First-principles data

compound  space group  system  theory  remark  result
orthorhombic Zn2HgTe3  Imm2  (010)-oriented surface, t_film = 6.6 Å  r2SCAN  -  ionization energy 5.21 eV
rhombohedral Ni5Mg3O8  R-3m  -  HISS  not the ground state  calculated widest gap near the Fermi level 4.686 eV; calculated gap between filled and empty levels 4.686 eV; largest spin moment on one atom 1.779 μB
hexagonal Pd7Pt2  P-62m  (10-10)-oriented surface, t_film = 13.1 Å  vdW-DF-cx  doubtful: it includes the strain energy of another functional's geometry  surface energy 2.01 J/m²
monoclinic MgBaB2O5  C2  substitutional Rb on the Ba site (Rb_Ba), substitution level 1/6  PBEsol  -  substitution energy 4.87 eV
orthorhombic Al3Cu2CoZrSc2  Amm2  (010)-oriented surface, t_film = 17.0 Å  HSE06  -  calculated band gap 0.00 eV
monoclinic SnIrS4  C2/m  -  r2SCAN+SOC  doubtful: it includes the strain energy of another functional's geometry  formation energy -0.45 eV per atom
orthorhombic ZrGd2O5  Cmcm  (001)-oriented surface, t_film = 5.4 Å  HSE06  -  ionization energy 4.71 eV
orthorhombic Ga2IrHf5  Fmmm  neutral Ir on the Ga site (Ir_Ga), 32-atom cell, chemical potentials of the pure elements  PET-OMat-S (machine-learned potential)  -  formation energy -0.92 eV
orthorhombic TaRb2CsS2Se2  Fmm2  -  r2SCAN  -  transverse speed of sound in a polycrystal 1.349 km/s; elastic Debye temperature 135.4 K
CaTi2O4-type Al2MgO4  -  substitutional Mo on the Al site (Mo_Al), substitution level 1/12  r2SCAN+D3(BJ)  doubtful  calculated widest gap near the Fermi level 2.109 eV
hexagonal SnCdEu  P63mc  substitutional Ga on the Sn site (Ga_Sn), substitution level 1/12  r2SCAN  -  spin polarisation near the Fermi level 95.73 %; net spin moment of the cell 83.66 μB; largest spin moment on one atom 6.929 μB
hexagonal YGaO3  P63cm  Sr substituting for Y (site 1 of 2), 1 in 6  LDA  -  net spin moment of the cell 0.997 μB; largest spin moment on one atom 0.229 μB